Compound & Space group & Case & Functional & Remark & Result \\
\hline
C & Fd-3m & Al on C's site next to interstitial H, net spin 0 μB at charge 0 and 1 μB at charge -1 & hybrid DFT (HSE06) & the pair isn't bound at some charges; other motions may carry the capture; one vibration describes it poorly; from an extrapolated curve; such barriers missed their lab check, and real ones can be far lower & ΔE$_b$ for h⁺ capture (Marcus), initial charge state -1 0.50 eV \\
hydroxyl-terminated α-Al$_2$O$_3$(0001) (15.3 μ-OH/nm²) & - & band of the O-H stretch of OH bonded to two Al (one mode per cell) at the reacting site after the step O-SiMe3* + TiCl4 → O-TiCl3* + SiMe3Cl (earlier: SiMe3(NMe2) binds at O-H and loses NMe2 as HNMe2), 1.4 nm² cell & rev-vdW-DF2 & the product may have lower forms & bond length averaged over the stretching bonds 0.970 Å \\
CHNH$_2$* on Al-terminated D0₂₃ (tI16) ZrAl$_3$(110) & - & - & rev-vdW-DF2 & this method missed its lab check & ΔE$_f$ (vs. CH$_4$(g), NH$_3$(g), H$_2$(g)) 1.22 eV \\
tetragonal (P42/nmc) Hf0.5Zr0.5O2 with Al on 12.5% of the cation sites and Mo on 6.25% of the cation sites & - & stress-free, one quasi-random Hf13Zr13Al4Mo2O64 cell & DFT (LDA) & not checked against measurements; the tetragonal cell is distorted, and is tetragonal only on average & smallest of the three pseudocubic lattice parameters 4.979 Å; median of the three pseudocubic lattice parameters 4.991 Å; long-axis lattice parameter of the pseudocubic cell 5.141 Å \\
amorphous SiO$_2$ with an OH coverage of 4.1 nm⁻² & - & etch step (*O)2SiF2 + HF(g) → (*O)SiF3 + *OH (HF breaking the Si-O back bond), at a site where one Si atom starts bonded to F at 1.58, F at 1.58, O at 1.59, O at 1.61 Å, 1.45 nm² cell & ωB97M-V//r²SCAN+rVV10 & not checked against measurements; one patch of a glass that a learned potential made; one site of one small amorphous model; the surface is metastable, as it has a lower form & initial-state adsorption energy E$_{ads}$ (negative values indicate binding) -0.57 eV \\
SiMe4 adsorbed on bare In0.5Ga0.5As(110) & - & coverage 0.69 per nm², intact & r²SCAN+rVV10 & the alloy is an ordered stand-in & shortest nonbonded H···In distance between adsorbate H and surface In 2.68 Å; largest change in Si-C bond length on adsorption 0.014 Å \\
wet-etch step in which aqueous F⁻ breaks the Si-H bond on silicon (modeled as the cluster Si(SiH$_3$)$_3$-H) & - & 2 further explicit waters, etchant at 1 mol/L, associative path & DLPNO-CCSD(T)/CBS//B3LYP-D4 plus ωB97M-V/SMD solvation & this method missed its lab check & maximum Gibbs energy rise from the reactants or any minimum to a later transition state at 25 °C 109.2 kJ/mol; lg(k/s⁻¹) per bond from Eyring theory at 25 °C and c(etchant) = 1 mol/L -6.3 \\
hydrogenated amorphous silicon carbonitride (SiCN:H) with 21% H (modelled as Si46N32C26H28) & - & reaction Si-C + HCl → Si-Cl + H-C of one molecule with one Si-C bond, at one 1.96 Å bond picked for a low transition state and as typical, with the attacked Si bonded to 2 N and 2 C, and the leaving C to 1 H and 3 Si at angles of 106°, 114° and 120° to the bond & r²SCAN+rVV10 & this method missed its lab check on reaction energies; the glass is a bond-switching model; this glass's gap and easiest reactions may be those of defects & reaction Gibbs energy at 25 °C and 1 bar partial pressure of each gas -0.67 eV; reaction Gibbs energy at 400 °C and 1 bar partial pressure of each gas -0.07 eV; reaction Gibbs energy at 900 °C and 1 bar partial pressure of each gas 0.71 eV \\
nitrided SiO$_2$/4H-SiC(11$\bar{2}$0) & - & Si atom (bonded to 1 H at 1.43 Å and 3 O at 1.61 to 1.63 Å; bonded to the added H; 1.5 Å into the amorphous SiO2 from the interface) at interstitial H (charge -1; 2.4 Å into the amorphous SiO2 from the interface) in a stack & PBEsol ΔSCF on HSE06 geometries & atoms' shifts narrowly missed their lab check; one small model of the interface; the frozen core made Si's shifts 12% too large in test molecules & change in the same atom's Si 2p binding energy on introducing the defect -0.58 eV; initial-state contribution to the Si 2p core-level shift relative to the same atom without the defect -0.88 eV; final-state component of the Si 2p CLS vs. the same atom in the defect-free cell 0.30 eV \\
GaN(10$\bar{1}$0) with each topmost Ga capped by one NH$_2$ and each topmost N by one H & - & etch step *Ga + *NH2 + HCl(g) → *Ga-Cl + NH3(g) (HCl turning NH2 into NH3; once the site has reacted with 1 HCl), 0.99 nm² cell & r²SCAN+rVV10 & includes the relief of any strain from the step before; other bonds change too & zero-point energy correction to the reaction energy from separated reactants to separated products 0.00 eV \\
beta-gallium oxide & C2/m, No. 12 & complex of Cl substituting for O and Be substituting for Ga, charge +2, at a 4-fold site of Ga and a 3-fold site of O, C1 symmetry, local vibrational mode: the 2nd highest of 2 & PBEsol at r²SCAN's lattice & its lab check passed, but had no case like this; the ground state's spin is unsure; may lie within the host's longitudinal optical band & harmonic vibrational wavenumber 839 1/cm \\
TiN (titanium nitride) & Fm$\bar{3}$m, No. 225 & Rh diffusion via vacancies, on Ti's site, paired with a vacancy of Ti & optB86b-vdW on r²SCAN geometries & not checked against measurements; activation energies built on it missed their lab check & migration barrier in all three dimensions 3.03 eV; maximum saddle-point energy of the dopant-moving jumps, with the lowest dopant–vacancy pair as zero 1.41 eV \\
reaction Ni(CH2CHCH2)(Cp)* → Ni(CH2CCH2)(Cp)* + H* on Si-terminated NiSi2(111) precovered with 15.6 Ni per nm² & - & 1.15 nm² cell & RPBE//rev-vdW-DF2 & it binds differently on the clean surface; the clean surface's value is doubtful & ΔΔE_TS (covered − clean, each vs. gas phase) 0.24 eV \\
bromine-terminated silicon (100) in the 2×1 reconstruction (one Br at each end of every dimer) & - & one impact of a neutral 50 eV Ar atom, incident at 55° from the normal, on a line that passes 1.80 Å from Br 2.1 Å above the top and 1.84 Å from Br 2.1 Å above the top, slab at 0 K, at the moment of the greatest force on the projectile & HSE06 on r²SCAN geometries & not checked against measurements; one trajectory, not a mean & E$_{pot}$ − E$_{pot}$(slab at rest, projectile at ∞) 22.48 eV \\
glassy GeS$_2$ & - & reaction S-S + HBr → S-Br + H-S of one molecule with one S-S bond, mean over 3 typical bonds & r²SCAN+rVV10 & this method missed its lab check on reaction energies; a learned potential made the glass; many such bonds gave no path & product-state energy with the free molecule plus empty glass as the zero of energy (negative = more stable) 0.37 eV \\
4H-SiC & P63mc & Al on Si's site next to P on Si's site, 4H polytype, charge 0, on the Si site with 4 C at 1.88 to 1.89 Å, atom: Al with 4 C at 1.96 to 2.01 Å, part of the defect & HSE06 ΔSCF on r²SCAN geometries & such values missed their lab check, which had only other elements & Al 2p core-level shift with respect to Al_Si in the -1 charge state 0.51 eV \\